formula	space group	system	method	remark	result	observed
a free-standing (001) film of 6 cation layers cut from tetragonal (P42/nmc) HfO2	-	indexed on a 3.6 × 3.6 × 5.2 Å cell, bare	LDA on r²SCAN+rVV10 geometries	not checked against measurements; it may have no barrier to the lower form; only metastable	specific surface energy (mean of both faces) 1.75 J/m²; energy with respect to the bulk monoclinic (P21/c) phase 576.9 meV per cation; absolute difference in E_vac between the top and bottom surfaces 0.00 eV	-
a free-standing (201) film of 8 cation layers cut from antipolar orthorhombic (Pbca) Hf0.5Zr0.5O2	-	indexed on a 10.0 × 5.2 × 5.1 Å cell, Hf and Zr in alternate planes, with 6 H2O taken up on each face per 75 Å² cell	r²SCAN on r²SCAN+rVV10 geometries	the same calculation in r2SCAN+rVV10 missed its lab check	specific surface energy (mean of both faces, relative to the crystal and free H2O at 0 K) -0.13 J/m²; total-energy change on adsorption per H2O added to the pristine slab (negative if stabilizing) -1.368 eV	-
unsupported (10-10) film of hexagonal (P-3m1) La2O3, 4 cation layers thick	-	3.9 × 3.9 × 6.1 Å cell setting, 2×1 lateral supercell, uptake of 2 HF per 48 Å² of each surface	r²SCAN+rVV10	not checked against measurements	specific surface energy (mean of both faces, relative to the crystal and free HF at 0 K) -0.41 J/m²; energy with respect to hexagonal bulk (P-3m1) and isolated HF molecules at 0 K -154.8 meV per cation	-
a free-standing (100) film of 4 cation layers cut from cubic (fluorite, Fm-3m) CeO2	-	bare	r²SCAN+rVV10	not checked against measurements	specific surface energy (mean of both faces) 1.89 J/m²; ΔE relative to bulk Fm-3m fluorite 866.4 meV per cation; absolute difference in E_vac between the top and bottom surfaces 0.01 eV	-
free-standing rutile (P42/mnm) GeO2(100) slab with 6 cation layers	-	(2×2) surface cell of 51 Å², 3 H2O adsorbed per side	PBEsol on r²SCAN+rVV10 geometries	the same calculation in r2SCAN+rVV10 missed its lab check	specific surface energy (mean of both faces, relative to the crystal and free H2O at 0 K) -0.06 J/m²; total-energy change on adsorption per H2O added to the pristine slab (negative if stabilizing) -1.152 eV	-
wurtzite GaN (0001) slab model (space group P63mc, 3 cation layers, no substrate)	-	adsorption of OH⁻ at the positive polar face and H⁺ at the opposite face, each at an areal density of 3 per 35 Å², 2×2 cell	HSE06 on r²SCAN+rVV10 geometries	not checked against measurements	specific surface energy (mean of both faces, relative to the crystal and free H2O at 0 K) 0.28 J/m²; ΔE vs. bulk WZ (P63mc) + free H2O at 0 K 101.0 meV per cation	-
TiN	Fm-3m	(243) slab, unreconstructed, vicinal to Ti-terminated (111), second-lowest-energy step-edge termination (PBEsol, midway chemical potentials), least-coordinated atom Ti with 2 neighbours, stoichiometric	LDA on rescaled PBEsol geometries	not checked against measurements	specific surface energy (chemical potentials midway between the pure elements' limits) 4.36 J/m²	-
Ni	Fm-3m	(243) slab, unreconstructed (111) vicinal	LDA on rescaled PBEsol geometries	not checked against measurements	specific surface energy 2.87 J/m²	Ni (Fm-3m): mean surface energy = 2.28 J/m² (crystal-vapor)
W	Im-3m	(855) surface, unreconstructed, vicinal to (211)	LDA on rescaled PBEsol geometries	not checked against measurements	specific surface energy 3.98 J/m²	W (Im-3m): mean surface energy = 2.9 J/m² (crystal-vapour)
Ir	Fm-3m	(11 9 -1) face, unreconstructed (110) vicinal	RPBE on rescaled PBEsol geometries	not checked against measurements	specific surface energy 2.65 J/m²	-
Co	P63/mmc	(3-1-20) surface, unreconstructed, terrace ending in a close pair of planes, vicinal to (10-10), second lowest-energy edge termination in PBEsol, whose least coordinated atom is Co with 5 neighbours	PBEsol	not checked against measurements	specific surface energy 3.24 J/m²	Co (Fm-3m): mean surface energy = 2.282 J/m² (high temperature, near melting point)
substrate-free ZrO2 film 6 cation layers thick, cut parallel to the (100) plane of the antipolar Pbca crystal	-	indexing cell 10.1 × 5.3 × 5.1 Å, biaxial strain: +1.5%, adsorbates: none	r²SCAN on r²SCAN+rVV10 geometries	not checked against measurements; it may have no barrier to the lower form; only metastable	specific surface energy (mean of both faces, relative to the equally strained crystal) 1.79 J/m²; E_rel (ref. bulk m-phase, P21/c, at zero strain) 565.8 meV per cation; absolute difference in E_vac between the top and bottom surfaces 0.00 eV	-